First-principles data

Formula & Space group & System & Theory & Remark & Result \\
\hline
4H-SiC & P63mc & Si on C's site next to a vacancy of C, 4H polytype, charge 0, C1 symmetry & HSE06 at r²SCAN's lattice & - & mean distance from Si to 4 Si neighbours (for the defect's Si) 2.193 Å \\
wurtzite CdS & - & sodium incorporated on the cadmium sublattice (Na_Cd), optimal growth conditions for doping, Na at -1.99 eV and Cd at -1.49 eV on a chemical-potential scale where the pure elements are 0 & r²SCAN+rVV10 with HSE06 band edges & not checked against measurements & formation energy with Fermi level at valence band top (charge +1) 1.50 eV; formation energy with Fermi level at valence band top (charge 0) 1.54 eV; formation energy with Fermi level at valence band top (charge -1) 1.85 eV; formation energy with Fermi level in mid gap 0.74 eV \\
a-Si₃N₄ with an areal density of 4.3 per nm² for NH₂ and 4.3 per nm² for NH & - & reaction Ru(tmm)(CO)3 → Ru(tmm)(CO)2* + CO (Ru(tmm)(CO)3 = tricarbonyl(trimethylenemethane)ruthenium) at a full inhibitor layer of butyltrihydroxysilane (bound by Si(nBu)(OH)3 + NH2* → SiC4H11O3* + NH3; 3.4 per nm²), less one molecule per cell,, 10 Pa gas pressure, 1.16 nm² cell & transition-state theory on optB88-vdW//r²SCAN+rVV10 & not checked against measurements; its edge-sharing tetrahedra may be unusually reactive; one patch of a glass that a learned potential made; the reference layer relaxed to a lower form; the slab has a lower form; with estimated vibrations & log10 of the rate constant of the reaction from the adsorbed state in s⁻¹ (250 °C) -7.3 \\
a C dangling bond (backed by three Si) with added F near the interface of SiO2 on the polar faces of 4H-SiC & - & 0.9 Å into the 4H-SiC from interface 2, the C face, (000-1), of 4H-SiC against SiO2 & r2SCAN meta-GGA & one site in one model; the site was built around H, so may be tight; a lower structure may be missing; not checked against measurements & binding energy (positive if bound) relative to a free F atom (charge 0 before and after) 3.41 eV; binding energy (positive if bound) relative to a free F atom (Fermi level at the VBM of 4H-SiC) 3.41 eV; binding energy (positive if bound) relative to a free F atom (Fermi level at mid-gap of 4H-SiC) 3.41 eV; binding energy (positive if bound) relative to a free F atom (Fermi level at the CBM of 4H-SiC) 2.30 eV \\
indium gallium oxide (amorphous, 2 In per 1 Ga) & - & Ga atom (neighbours O at 1.84, 1.85, 1.85 and 1.95 Å; nearest metal In at 3.13 Å), undefected host, quenched structure no. 2 & LAK ΔSCF on r²SCAN geometries & not checked against measurements; a learned potential made the glass & core-level Ga 2p binding-energy shift (relative to its element's mean in the defect-free film) 0.06 eV \\
CH₂CHCH₂ + O → CH₂CHCH + OH reaction with all species adsorbed on Ir(111) & - & - & harmonic transition-state theory on rev-vdW-DF2 & this method missed its lab check on barriers; a lower path, on which other bonds change too, may exist & log10 of the forward rate constant in s⁻¹ (200 °C, per site at unit coverages) -0.7; log10 of the forward rate constant in s⁻¹ (300 °C, per site at unit coverages) 1.7; log10 of the forward rate constant in s⁻¹ (400 °C, per site at unit coverages) 3.3; log10 of the backward rate constant in s⁻¹ (300 °C, per site at unit coverages) 3.2 \\
In-Ga-Zn oxide (amorphous, 10:1:1 metal atomic ratio) & - & O vacancy (charge +1) & HSE06 on r²SCAN geometries & not checked against measurements; a learned potential made the glass; such forms are almost never the stable ones; some sites may ionize in a larger cell; some sites ionize in HSE06 & standard deviation of the whole ESR pattern from In, Ga and H hyperfine splittings (mean over 9 sites) 229.7 mT; standard deviation of the whole ESR pattern from In, Ga and H hyperfine splittings (lowest of 9 sites) 44.7 mT; standard deviation of the whole ESR pattern from In, Ga and H hyperfine splittings (highest of 9 sites) 495.8 mT; scatter (1σ) of the standard deviation of the whole ESR pattern from In, Ga and H hyperfine splittings (over 9 sites) 152.7 mT \\
layered hexagonal (held flat) AlN with Zn on 4.17% of the cation sites and Hf on 4.17% of the cation sites & - & stress-free, one quasi-random Al44Zn2Hf2N48 cell & r2SCAN meta-GGA & not checked against measurements & energy relative to the wurtzite phase 213.7 meV per formula unit \\